Computed values

When a silicon divacancy in 4H-SiC (hexagonal–hexagonal Si site pair, spin magnetic moment 6 μB at charge -2 and 5 μB at charge -3, in a higher-lying local minimum at charge -2) is calculated with DD-r2SCAN (remark: the same atoms are lower as another defect; the spin is unsure; the pair isn't bound at some charges; such values missed their lab check), the structural relaxation energy of the q = -2 state from the atomic positions of the q = -3 state is 0.28 eV, the electron–phonon coupling strength (Huang–Rhys factor) in charge state -2, from the geometry of charge state -3 is 4.6, the effective vibrational quantum ħΩ at charge -2 along the generalized coordinate Q between charge states -2 and -3 is 50 meV, the structural relaxation energy of the q = -3 state from the atomic positions of the q = -2 state is 0.28 eV, the electron–phonon coupling strength (Huang–Rhys factor) in charge state -3, from the geometry of charge state -2 is 4.6 and the effective vibrational quantum ħΩ at charge -3 along the generalized coordinate Q between charge states -2 and -3 is 50 meV.